DFT results

## oxygen interstitial close to the amorphous HfO2/amorphous InGaZnO4 interface, 0.8 Å into the amorphous InGaZnO4 from interface 2, bonded to 1 Hf + 1 In + 1 O at charge +1, bonded to 1 Ga + 2 Hf at charge -2
HISS results
remark: one site in one model; the glass itself may hold the carrier; includes a wider rearrangement of the stack; not converged with the cell's size; the same calculation in HSE06 missed its lab check
transition level above valence band of amorphous InGaZnO4 (0/-2): 3.22 eV

## oxygen vacancy with incorporated hydrogen near the interface between amorphous SiO2 and the amorphous InGaZnO4 beneath it, 5.6 Å into the a-SiO2 from interface 2
TASK results
remark: one site in one model; the passivant doesn't stay bonded at the defect; the same calculation in HSE06 missed its lab check
transition level above valence band of amorphous InGaZnO4 (+3/+1): 0.76 eV